With BEEF-vdW on rescaled rev-vdW-DF2 geometries, we obtain for a single Ge_Si defect 1.9 Å beneath the Si-terminated TaSi2(10-12) surface (remark: the same calculation in rev-vdW-DF2 missed its lab check on pure metals) a substitution energy (Ge taken from solid Ge, Si returned to solid Si) of 0.64 eV and a segregation energy (from the like site 4.2 Å deep, negative if this site is favored) of 0.06 eV.
With r2SCAN with HSE06 band edges, we obtain for an As substitutional in Si (optimal growth conditions for doping, As at -0.24 eV and Si at 0 eV on a chemical-potential scale where the pure elements are 0) (remark: not checked against measurements) a formation energy with Fermi level at valence band top (charge +1) of -0.24 eV and a formation energy with Fermi level in mid gap of 0.33 eV.
With HSE, we obtain for Cu diffusing interstitially in AlAs (path: the lowest for long-range travel, charge +1) (remark: not checked against measurements) a migration barrier of 0.34 eV, a migration volume (positive if pressure raises the barrier) of -0.8 Å³, a slope of the migration barrier with tensile biaxial strain in the (001) plane of 4 meV/%, a slope of the migration barrier with tensile strain under uniaxial stress along [110] (minimum over orientations) of 0 meV/% and a slope of the migration barrier with tensile strain under uniaxial stress along [110] (maximum over orientations) of 4 meV/%.
With CCSD(T)//ωB97X-D3(BJ), we obtain for the gas-phase dissociative ionization e⁻ + Ga(CF3) → Ga⁺ + CF3 + 2 e⁻ (remark: not checked against measurements) a thermochemical threshold energy at 0 K of 8.78 eV.
With r2SCAN+rVV10 with PBEsol's Born charges and ε∞, we obtain for perovskite-phase SrTiO3 with Ba occupying 4 of the Sr sites in 8 formula units (one quasi-random cell, (001) film at +2% biaxial strain, space group Ama2, pseudocubic axes a ≤ b, single domain at 0 K and fixed strain) (remark: this method missed its lab check; for one orientation of the dopants; the cell is polar, so this may be a frozen ferroelectric's response; omits the quantum motion that keeps real SrTiO3 non-polar) a permittivity between fields of ±1 MV/cm (normal to the film) of 99.1, a polarization induced by 1 MV/cm (normal to the film) of 8.68 μC/cm² and an energy density stored at 1 MV/cm (normal to the film) of 4.14 J/cm³.
Calculations on the gas-phase dissociative ionization e⁻ + Ir(thd)(CO) → Ir(CO)⁺ + thd + 2 e⁻ (thd: 2,2,6,6-tetramethyl-3,5-heptanedionato) with ωB97M-V//ωB97X-D3(BJ) (remark: not checked against measurements) yield a thermochemical threshold energy at 0 K of 12.04 eV.
With HSE, we obtain for a substitutional Y impurity at the Ce site in fluorite CeO2 (μi = μi(pure element) for every species) (remark: a hybrid suits this metal reservoir poorly; not checked against measurements) a formation energy with Fermi level in mid gap of 1.86 eV, a most stable charge with Fermi level in mid gap of -1 e, a formation energy with Fermi level at valence band top (charge +3) of -0.08 eV, a formation energy with Fermi level at valence band top (charge +2) of 0.29 eV, a formation energy with Fermi level at valence band top (charge +1) of 1.33 eV and a formation energy with Fermi level at valence band top (charge -1) of 3.67 eV.
With rev-vdW-DF2, we obtain for the reaction Mo(N(CH3)2)4(NH)* → Mo(N(CH3)2)3(NH)* + N(CH3)2* on Mo/N-terminated β-Mo2N(001) (remark: this method missed its lab check) an activation barrier from the adsorbed reactant of 0.30 eV.
Calculations on the transition state of the gas-phase reaction MoOF4 + Si(OH)3(Si(OH)3) → MoO(Si(OH)3)F3 + SiF(OH)3 (singlet path; second reactant: a molecular model of an oxygen vacancy, which is an Si-Si bond; surface modeled: silica) with ωB97X-V (remark: another of the model's groups binds in the highest saddle, which may lie too low) yield a Mo-F distance (breaking bond) of 2.34 Å, a Mo-F Mayer bond order (breaking bond) of 0.21, a Si-Si distance (breaking bond) of 2.55 Å, a Si-Si Mayer bond order (breaking bond) of 0.64, a Mo-Si distance (forming bond) of 3.03 Å and a Mo-Si Mayer bond order (forming bond) of 0.27.
Calculations on ZrCp(NMe2)3 adsorbed on amorphous HfO2 with 6.7 OH per nm² (molecularly adsorbed at 0.84 per nm²) with r2SCAN+rVV10 (remark: one small patch, and a learned potential made the glass; a bond of the surface opens) yield a shortest bond from adsorbate N to surface Hf of 2.34 Å, a shortest bond from adsorbate Zr to surface O of 2.14 Å, a largest change in Zr-N bond length on adsorption of 0.304 Å, a largest change in Zr-C bond length on adsorption of 0.139 Å and a largest change in C-N bond length on adsorption of 0.020 Å.
Calculations on an In atom (bonded to 5 O; 3.28 Å from the defect) at an O vacancy holding one H (charge +1; as H on metal; the missing O was bonded to 3 In and 1 Zn; nearest metals Zn at 2.0 Å, In at 2.1 Å, In at 2.2 Å, In at 2.7 Å and Zn at 2.8 Å) in amorphous In-Zn-O with In:Zn = 1:3 with HSE06 on r2SCAN geometries (remark: such values missed their lab check, which had only other elements; a learned potential made the glass) yield a quadrupole coupling C_Q of ¹¹⁵In of 214 MHz.
Calculations on vacant O site near the boundary between non-crystalline HfO2 and non-crystalline In3GaZn2O8 (6.3 Å into the amorphous In3GaZn2O8 from interface 2, total charge +2, reaction: H in the O vacancy + H on a nearby anion → the vacancy + H2) with HSE06 + transition-state theory with a kT/h prefactor (remark: one path at one site in one model; an end point may not be fully relaxed; not checked against measurements) yield a log10 of the zero-point-corrected forward rate per second (at 125 °C) of -4.6 and a log10 of the zero-point-corrected forward rate per second (at 400 °C) of 2.8.